DFT results

substitutional iridium on an nickel site in a-Ni50Ta50 (mean across local environments, one per site) was studied in RPBE on r2SCAN geometries (remark: not checked against measurements; a learned potential made the glass; only 2 sites gave a value; sites were chosen for an easy hop of the host's atom), where its energy gained on bringing a Ni vacancy from far away to a neighbouring site equals 0.30 eV and its migration barrier into a neighboring Ni vacancy equals 1.65 eV. substitutional molybdenum on an nickel site in a-Ni50Zr50 (mean across local environments, one per site) was studied in PBEsol on r2SCAN geometries (remark: not checked against measurements; a learned potential made the glass; only 1 site gave a value; sites were chosen for an easy hop of the host's atom), where its energy gained on bringing a Ni vacancy from far away to a neighbouring site equals -0.24 eV and its migration barrier into a neighboring Ni vacancy equals 0.49 eV.